DFT results

- amorphous InGaZnO4 of low density (4.75 g/cm³), O atom (bonded to 1 In, 1 Ga and 2 Zn at 1.86 to 2.32 Å), defect-free, quenched sample 8: r2SCAN with semicore states (remark: such values missed their lab check; a learned potential made the glass) ¹⁷O quadrupole coupling C_Q (eQV_zz/h) -2.20 MHz